The reaction SiH3* → SiH2* + H* (decomposition of an adsorbed fragment; the group's H moves to a surface C atom that is bonded to its site) at two bonded surface atoms (Si-SiH3 and bare C) on 4H-polytype SiC(112̄0) otherwise covered by H (1.07 nm² cell) was studied in ωB97M-V//r2SCAN+rVV10 (remark: r2SCAN+rVV10 missed its lab check on barriers), where its activation energy equals 1.29 eV and its energy barrier of the reverse step equals 1.92 eV.